Calculated properties

vacancy-compensated Mg-doped HfO2 (monoclinic, P21/c) with 6.25% Mg on cation sites and 3.12% vacancies on O sites, coherent with the (001) plane of the polar phase at -2% biaxial strain, in its own most stable orientation, one SQS supercell (Hf30Mg2O62); r2SCAN+rVV10 (remark: not checked against measurements); energy referenced to the polar Pca21 film -36.6 meV per formula unit
atomic O on the Si-terminated C49-TiSi2(021) surface, axes a < c < b, 1.2 O atoms/nm², most stable site; rev-vdW-DF2 (remark: this method missed its lab check on pure metals; the real surface would probably be partly covered by its own adatoms); ΔE_ads for H2O(g) + * → O* + H2(g) (negative if exothermic) -1.36 eV
4H-SiC(11-20), clean before adsorbing 18.6 F nm⁻², 1.07 nm² surface cell; RPBE//r2SCAN+rVV10 (remark: a rebuilt layer, which a real surface needn't reach; r2SCAN+rVV10 missed its lab check on level shifts); change in vacuum level on surface modification, aligned to the potential in the slab interior 1.54 eV
InGaZnO4 in P2/m, Tc on Ga's site, Ga and Zn ordered in rows, charge 0, spin 2, about Cs symmetry, nucleus: Ga with 5 O at 1.84 to 2.23 Å, 3.41 Å from the atom with the most spin, mean of 2 alike; HSE06 hybrid DFT (remark: the isotropic part lacks core polarization); gallium-69 contact hyperfine constant 29.9 MHz; anisotropic part (A∥ − a_iso)/2 of the ⁶⁹Ga hyperfine interaction 1.23 MHz
elementary step acac* + H2O2* -> Hacac* + OOH* on the Pt(111) surface, Hacac: acetylacetone (enol), acac: acetylacetonate; RPBE//rev-vdW-DF2 (remark: not checked against measurements); reaction energy E_rxn, non-interacting separate adsorbates 0.10 eV
gaseous Al(SiH3)3, name: tris(silyl)aluminium; binary-encounter-Bethe (BEB) theory on G0W0 levels//ωB97X-D3(BJ) (remark: not checked against measurements); peak position of the electron-impact ionization cross section 54 eV
β-Si3N4(0001) with NH2 at 6.0 × 10¹⁴ cm⁻² and NH at 6.0 × 10¹⁴ cm⁻², reaction N-Zr(NMe2)3* + NH3 + NH3 → N-Zr(NH2)(NMe2)2* + HNMe2 + NH3 (co-reactant's ligand exchange; following N-H* + Zr(NMe2)4 → N-Zr(NMe2)3* + HNMe2; the grafted Zr is bonded to one NH and one NH2 of the surface), 1.50 nm² supercell; rev-vdW-DF2//r2SCAN+rVV10 (remark: not checked against measurements; includes a rearrangement of the surface); coadsorption energy of both molecules in the pre-reaction state, negative when bound -0.86 eV
bixbyite In2O3 in Ia-3, Ti on In's site next to interstitial O, charge -1, C1 symmetry, local vibrational mode: the 2nd highest of 4, mostly of atoms other than the defect's O; RPBE at r2SCAN's lattice (remark: its lab check passed, but had no case like this); vibrational frequency in the harmonic approximation 698 cm-1
gaseous iPrCp, name: isopropylcyclopentadienyl radical; binary-encounter-Bethe (BEB) theory on G0W0 levels//ωB97X-D3(BJ) (remark: not checked against measurements); electron-impact total ionization cross section (TICS) at 10 eV 0.571 Å²; electron-impact total ionization cross section (TICS) at 12 eV 1.21 Å²; electron-impact total ionization cross section (TICS) at 15 eV 3.34 Å²; electron-impact total ionization cross section (TICS) at 20 eV 7.86 Å²; electron-impact total ionization cross section (TICS) at 30 eV 14.5 Å²; electron-impact total ionization cross section (TICS) at 50 eV 19.8 Å²
the reaction SiHCl3* → SiCl3* + H* on Si-terminated NbSi2(10-12) precovered with 13.7 Si per nm², 1.53 nm² cell; harmonic transition-state theory on RPBE//rev-vdW-DF2 (remark: the layer has a lower arrangement that the search missed; the surface itself rearranges; may be too fast, as any rise to the separated fragments isn't counted; the reactant is unbound in this method, so this means little); log10 of the forward rate constant in s⁻¹ at 200 °C 5.2; log10 of the forward rate constant in s⁻¹ at 300 °C 6.4; log10 of the forward rate constant in s⁻¹ at 400 °C 7.2
reaction Rh(MeCp)(chd)(g) + 15/2 H2(g) → Rh(s) + C6H6(g) + 6 CH4(g), chd: 1,3-cyclohexadiene; RPBE//rev-vdW-DF2 (remark: this method missed its lab check, putting depositions too far uphill); electronic energy change of the reaction, ΔE -7.59 eV; reaction free energy at 200 °C with each gas at 1 bar -6.11 eV; reaction free energy at 300 °C with each gas at 1 bar -6.03 eV; reaction free energy at 400 °C with each gas at 1 bar -5.91 eV
H interstitial in amorphous In-Sb-O (In:Sb = 5:1), mean across sites; DD-PBE0 (remark: a learned potential made the glass; not checked against measurements); energy below the CB edge at which the +1 and -1 charge states have equal formation energies (only the hydride counted for -1) -1.16 eV
Al0.25Ga0.75N grown pseudomorphically on GaN(0001), Ga atom (bonded to 3 N at 1.96 to 2.00 Å; 1.9 Å from the defect's centre; 6.1 Å into the Al0.25Ga0.75N from the interface at the N face (000-1) of GaN) at an N vacancy (charge 0; spin moment 1 μB; 6.1 Å into the Al0.25Ga0.75N from the interface at the Ga face (0001) of GaN) in a stack; HSE06 ΔSCF (remark: atoms' shifts narrowly missed their lab check; one small model of the interface; the alloy is an ordered stand-in; the mean of any spin-split line); EB(Ga 2p, with defect) − EB(Ga 2p, same atom without defect) -0.30 eV
HfF4 (100), reaction Hf* + 4 F* + H2O(g) → Hf vacancy + HfF3(OH)(g) + HF(g) at a top Hf atom (originally bonded to 6 F), 1.52 nm² surface cell; ωB97M-V//r2SCAN+rVV10 (remark: r2SCAN+rVV10 missed its lab check on which materials etch); energy change of the overall reaction per etched atom 4.13 eV
diamond cubic Si in Fd-3m, Ga on Si's site next to interstitial Cr, charge 0, spin 5/2, about C3v symmetry, nucleus: Si with 4 Si at 2.35 to 2.36 Å, 4.55 Å from the atom with the most spin, mean of 3 alike; HSE06 hybrid DFT (remark: the isotropic part lacks core polarization); ²⁹Si A-tensor principal component of least magnitude -2.42 MHz; intermediate-magnitude principal value of the ²⁹Si hyperfine tensor -2.56 MHz; ²⁹Si A-tensor eigenvalue of greatest magnitude -3.05 MHz
6-layer WS2 with stacking order AbA-CaC-AbA-BcB-CaC-AbA, registry given bottom first, anions in caps; optB86b-vdW (remark: not checked against measurements); atom-averaged electrostatic potential of layer 2 minus that of layer 1 (counting from the bottom) 63.9 mV; atom-averaged electrostatic potential of layer 3 minus that of layer 2 (counting from the bottom) -57.1 mV; atom-averaged electrostatic potential of layer 4 minus that of layer 3 (counting from the bottom) -57.7 mV; atom-averaged electrostatic potential of layer 5 minus that of layer 4 (counting from the bottom) -57.8 mV; atom-averaged electrostatic potential of layer 6 minus that of layer 5 (counting from the bottom) -64.4 mV
the aqueous cleavage of the Si-Ge bond of SiH2(GeH3)-GeH3 (a cluster model of SiGe) by HF2⁻, 6 further explicit waters, etchant at 1 mol/L, associative path; ωB97M-V/SMD//B3LYP-D4 (remark: this method missed its lab check; rough, as its top isn't a saddle; ωB97M-V's barriers for Ge and SiGe are far above those from measured etch rates); gas-phase electronic contribution to ΔG‡ at 25 °C 62.2 kJ/mol; continuum solvation contribution to ΔG‡ at 25 °C -11.8 kJ/mol; zero-point component ΔE_ZPE of the Gibbs activation energy at 25 °C -6.7 kJ/mol; thermal correction to ΔH‡ at 25 °C (ZPE not included) 5.9 kJ/mol; entropic contribution (−TΔS‡) to the Gibbs free energy of activation at 25 °C 37.1 kJ/mol
third transition state in the aqueous cleavage of the Si-O bond of SiF3-OH by water (helped by H3PO4), 3 further explicit waters, etchant at 1 mol/L, associative path; at this point: H transfer; ωB97M-V/SMD//B3LYP-D4 (remark: a structure keeps a stray imaginary mode); WBI of the Si–O bond to the leaving group 0.58; intrinsic atomic orbital partial charge on the central silicon atom 2.03 e; partial charge on the leaving oxygen from intrinsic atomic orbital analysis -0.76 e
clean (111) surface of copper, N atom (bonded to 2 C and As, and to Cu of the surface) of intact adsorbed As(NMe2)3, adsorbate coverage of 1.14 per nm²; r2SCAN+rVV10; internuclear distance of the nitrogen-carbon bond 1.47 Å; internuclear distance of the nitrogen-arsenic bond 1.97 Å; d(N–Cu_surf) 2.19 Å; height along the surface normal, measured from the adsorbate-free slab's topmost heavy atom 2.4 Å
monoclinic ZrO2 in P21/c, F on O's site next to F on O's site, charge +1, spin 1/2, on the O site with 3 Zr at a mean 2.09 Å and the O site with 3 Zr at a mean 2.09 Å, about C1 symmetry, nucleus: Zr with 7 O at 2.05 to 2.25 Å, 3.34 Å from the atom with the most spin; DD-PBE0 on HSE06 geometries (remark: not checked against measurements); ⁹¹Zr quadrupole coupling constant CQ -29.0 MHz
amorphous 3:1:1 indium-gallium-zinc oxide, O atom (bonded to 1 In and 2 Zn; 2.65 Å from the defect) at an O vacancy holding one H (charge -1; as H on metal; the missing O was bonded to 3 In and 1 Zn; nearest metals In at 2.0 Å, Zn at 2.2 Å, In at 2.3 Å, In at 2.3 Å and Ga at 3.0 Å); r2SCAN meta-GGA (remark: not checked against measurements; a learned potential made the glass; it may ionize in a larger cell; metals trap two of the electrons, and in HSE06 such forms are almost never as stable as charge +1; includes a lasting rearrangement of the glass; without the cell's charged background, about 0.2 eV higher per unit of positive charge; with the core hole its sign may differ); initial-state oxygen 1s core-electron binding energy minus its mean value in the film without defects -0.12 eV; change in the atom's initial-state O 1s binding energy on introducing the defect 0.21 eV
hexagonal La2O3 in P-3m1, Hf on La's site next to Y on La's site, charge 0, spin 1/2, about C1 symmetry, nucleus: O with 1 Y at 2.23 Å and 3 La at 2.34 to 2.59 Å, part of the defect, 4.9 Å from the atom with the most spin; DD-PBE0 on HSE06 geometries (remark: the sign means little, as η is near 1); CQ(¹⁷O) 0.94 MHz
wurtzite AlN in P63mc, magnesium–hafnium defect pair (MgAl–HfAl), charge 0, atom: Mg with 4 N at 1.99 to 2.07 Å, part of the defect; r2SCAN meta-GGA; ground-state q_Bader(Mg) 1.61 e
monoclinic Al3YN4 in Cm, substitutional palladium impurity at the aluminum site (PdAl), chemically ordered alloy, 2a site, 4 N neighbors, mean bond length 1.95 Å; r2SCAN meta-GGA; net atomic charge of Pd from Bader analysis, defect charge state +3 0.45 e; net atomic charge of Pd from Bader analysis, defect charge state +2 0.35 e; net atomic charge of Pd from Bader analysis, defect charge state 0 0.61 e; net atomic charge of Pd from Bader analysis, defect charge state -2 0.10 e; net atomic charge of Pd from Bader analysis, defect charge state -3 -0.36 e